[PBE] ordered W0.5Mo0.5O3 in No. 51 (remark: doubtful: the gap is so narrow that the bands may be inverted): hole mass (harmonic mean over directions) = 1.672 m_e
[vdW-DF-cx] MgSn5O6 in P4mm, +0.75% biaxial strain in the (001) plane: hole mass (harmonic mean over directions) = 1.543 m_e
[r2SCAN] TlGaTeSe in Ama2: hole mass (harmonic mean over directions) = 0.446 m_e
[TPSS] La2O2Se in No. 164: hole mass (harmonic mean over directions) = 0.957 m_e
[TPSS] ordered ScTa0.5Nb0.5O4 in No. 3, +1.2% uniaxial strain along [100] (remark: doubtful): hole mass (harmonic mean over directions) = 2.696 m_e
[PBEsol] ZrTeO4 in Cmmm: hole mass (harmonic mean over directions) = 2.607 m_e, shear modulus (Hill average) = 70.84 GPa, Young's modulus (Hill average) = 187.8 GPa
[rev-vdW-DF2] 2H-WTe2 in No. 194, -1.5% biaxial strain in the (0001) plane: hole mass (harmonic mean over directions) = 0.483 m_e, energy relative to the unstrained cell = 5.881 meV/atom, mean in-plane stress, positive in tension = -2.465 GPa
[mBJ] smithsonite (ZnCO3) in R-3c: hole mass (harmonic mean over directions) = 2.071 m_e
[PBE+D3(BJ)] ordered ZnS0.2Se0.8 in No. 160, -0.5% biaxial strain in the (0001) plane: hole mass (harmonic mean over directions) = 0.271 m_e
[PBEsol] zinc-blende GaAs, -2.4% biaxial strain in the (001) plane, other dimensions held: hole mass (harmonic mean over directions) = 0.062 m_e [lab value: unstrained GaAs (F-43m): hole mass = 0.45 m_e (valence band mass)]
[PBE+D3(BJ)] ordered In0.5Al0.5Sb in No. 115, +0.5% uniaxial strain along [100]: hole mass (harmonic mean over directions) = 0.081 m_e, energy relative to the unstrained cell = 0.172 meV/atom, uniaxial stress, positive in tension = 0.336 GPa
[PBE] Tl2BrCl in P4/mmm (remark: doubtful): hole mass (harmonic mean over directions) = 0.334 m_e
[GFN1-xTB (tight binding)] Ge2Si3 in R3m, +1% biaxial strain in the (0001) plane: hole mass (harmonic mean over directions) = 0.272 m_e, energy relative to the unstrained cell = 2.271 meV/atom, mean in-plane stress, positive in tension = 1.565 GPa
[LDA] LaY5O9 (lanthanum yttrium oxide) in No. 8 (remark: doubtful): hole mass (harmonic mean over directions) = 3.548 m_e
[PBEsol] ordered Sc0.6In0.4N in No. 166, -1% uniaxial strain along [0001]: hole mass (harmonic mean over directions) = 0.394 m_e, energy relative to the unstrained cell = 1.350 meV/atom, uniaxial stress, positive in tension = -3.464 GPa
[PBEsol] GaN (gallium nitride) in No. 166 (remark: doubtful): hole mass (harmonic mean over directions) = 0.495 m_e [lab value: GaN (hexagonal, P63mc): hole mass = 0.8 m_e (300 K)]
[r2SCAN+rVV10] Ga2YBN4 in No. 156: hole mass (harmonic mean over directions) = 1.528 m_e
[PBE] 4H-ZnS in No. 186, +3% biaxial strain in the (0001) plane, other dimensions held: hole mass (harmonic mean over directions) = 0.387 m_e, energy relative to the unstrained cell = 16.89 meV/atom, mean in-plane stress, positive in tension = 4.403 GPa [lab value: unstrained ZnS (wurtzite, P63mc): hole mass = 0.6 m_e]
[PBE+D3(BJ)] GeSi2N4 in No. 11: hole mass (harmonic mean over directions) = 1.102 m_e
[GLLB-SC] ordered Cd0.75Zn0.25Te in No. 8, +1.5% biaxial strain in the (001) plane: hole mass (harmonic mean over directions) = 0.260 m_e
[PBEsol] Ge3N4 in No. 220, +2.4% uniaxial strain along [110] (remark: doubtful): hole mass (harmonic mean over directions) = 1.481 m_e
[GLLB-SC] YAgSTe in No. 25, +2% biaxial strain in the (001) plane, other dimensions held: hole mass (harmonic mean over directions) = 0.636 m_e
[LDA] CdTeMoO6, atomically thin sheet, +1% biaxial strain in its plane (remark: doubtful): hole mass (harmonic mean over directions) = 2.464 m_e
[PBE] w-BN, +1.6% biaxial strain in the (11-20) plane: hole mass (harmonic mean over directions) = 0.689 m_e, energy relative to the unstrained cell = 9.251 meV/atom, mean in-plane stress, positive in tension = 15.08 GPa